Computed values

We ran r2SCAN ΔSCF on C on O's site next to Ta on Hf's site in HfZrO4 (Pc) (polar orthorhombic phase, Hf and Zr in alternate (001) planes, charge -3, on the O site with 2 Hf at 2.13 to 2.25 Å and 2 Zr at 2.13 to 2.26 Å, atom: Ta with 1 C at 1.98 Å and 5 O at 2.11 to 2.27 Å, part of the defect) (remark: such values missed their lab check, which had only other elements; the frozen core may make Ta's shifts 10 to 20% too large) and found that its Ta 4f core-level shift with respect to Ta_Hf in the +1 charge state is -3.72 eV, its initial-state component of the Ta 4f XPS chemical shift, referenced to tantalum substituting for hafnium in the +1 charge state is -2.99 eV and its final-state screening term in ΔE_B(Ta 4f) relative to Ta_Hf(q = +1) is -0.73 eV.

When a Ta atom (bonded to 1 O at 1.77 Å and 5 N at 2.12 to 2.38 Å; bonded to the added O; in the electrode's outer plane) at interstitial O (2.0 Å into the amorphous Al2O3 from the electrode's outer plane) in a stack of amorphous Al2O3 between TaN(001) electrodes with 4.8 more O per nm² is calculated with LAK ΔSCF on r2SCAN geometries (remark: atoms' shifts narrowly missed their lab check; one small model of the interface; the stack has a lower, rebuilt form; includes a wider rearrangement of the stack; atoms move off their sites), the E_B(Ta 4f, with defect) − E_B(Ta 4f, same atom without defect) is -0.09 eV.

We ran HSE06 ΔSCF on r2SCAN geometries on the Mg_{Zr}-Ta_{Zr} associate in monoclinic zirconia (P21/c) (charge -1, atom: Ta with 7 O at 1.95 to 2.26 Å, part of the defect) (remark: such values missed their lab check, which had only other elements; the frozen core may make Ta's shifts 10 to 20% too large) and found that its Ta 4f core-level shift with respect to Ta_Zr in the +1 charge state is -0.52 eV.